Calculated properties

- the reaction BHI* → BH* + I* on Mo(110): harmonic transition-state theory on r2SCAN+rVV10//rev-vdW-DF2 (remark: the same calculation in rev-vdW-DF2 missed its lab check on barriers; no saddle, as the path falls straight to the products) log10 of the rate constant of the forward reaction in s⁻¹ at 200 °C 12.3, log10 of the rate constant of the forward reaction in s⁻¹ at 300 °C 12.2, log10 of the rate constant of the forward reaction in s⁻¹ at 400 °C 12.2, log10 k<sub>b</sub> (s⁻¹ per site, unit coverages) at 300 °C 2.3
- Si–H bond scission by F⁻(aq) in the silicon model cluster Si(SiH<sub>3</sub>)F<sub>2</sub>–H, 3 further explicit waters, etchant at 1 mol/L, associative path: ωB97M-V/SMD//B3LYP-D4 (remark: this method missed its lab check) electronic energy of the reactant complex relative to the isolated reactants -28.7 kJ mol⁻¹, electronic energy of the first transition state relative to the separated reactants (Si-F forms and Si-O forms) 6.7 kJ/mol, ΔE<sub>el</sub>(separated reactants → intermediate adduct) -59.8 kJ mol⁻¹, electronic energy of the second transition state relative to the separated reactants (Si-H breaks and 3 H transfers) 5.8 kJ/mol, E<sub>elec</sub>(PC) rel. to isolated reactants -153.7 kJ mol⁻¹
- amorphous oxide with a metal composition of In:Ga:Zn = 1:1:2, Zn atom (bonded to 4 O at 1.93 to 2.09 Å) (the higher in coupling of 2 such), defect-free, quenched sample 6: LAK on r2SCAN geometries (remark: such values missed their lab check; a learned potential made the glass) C_Q(⁶⁷Zn) 32.0 MHz
- ceria (cerium(IV) oxide) (No. 225), Al<sub>i</sub> defect, with chemical potentials relative to the elements of 0 eV for Al: r2SCAN with HSE06 band edges (remark: a lower state may be missing; not checked against measurements) defect formation energy at the valence band maximum (q = +3) -8.03 eV, formation energy ΔE<sub>f</sub> with the Fermi level at the center of the bandgap -2.58 eV